Ga1 N1, vacant Ga site paired with S replacing N, charge 0, spin 1, about C1 symmetry, nucleus: Ga with 4 N at 1.93 to 1.95 Å, 1.93 Å from the atom with the most spin by PBEsol on HSE06 geometries (remark: the isotropic part lacks core polarization) -> isotropic ⁶⁹Ga hyperfine coupling a -42.9 MHz, axial ⁶⁹Ga hyperfine coupling b (A∥ = a + 2b) 0.66 MHz